Computed values

* amorphous SiO2 with 4.1 OH per nm², reaction O-H* + HfCp(NMe2)3 → O-Hf(C5H5)(NMe2)2* + HNMe2 (HfCp(NMe2)3 = (cyclopentadienyl)tris(dimethylamido)hafnium) at a full inhibitor layer of pivalic acid (bound by tBuCOOH + OH* → C5H9O2* + H2O; 2.8 per nm²), less one molecule per cell,, 1.45 nm² cell, gas at 10 Pa: transition-state theory on rev-vdW-DF2//r²SCAN+rVV10 (remark: not checked against measurements; an unconfirmed saddle; one patch of a glass that a learned potential made; the slab has a lower form; with estimated vibrations) Arrhenius activation energy of the reaction from the adsorbed state (250 °C) 0.90 eV, log10 of the rate constant of the reaction from the adsorbed state in s⁻¹ (250 °C) 1.9, log10 of the reverse rate constant in s⁻¹ (250 °C) 12.5, log10 of the reaction probability per collision (250 °C) -9.5